DFT results

| Compound | Symmetry | Functional | D_calc [g/cc] | Energy relative to competing phases [meV/atom] | Cohesive energy [eV/atom] |
|---|---|---|---|---|---|
| In7AlAs8 | F-43m | r²SCAN+rVV10 | 5.42 | 8 | 3.30 |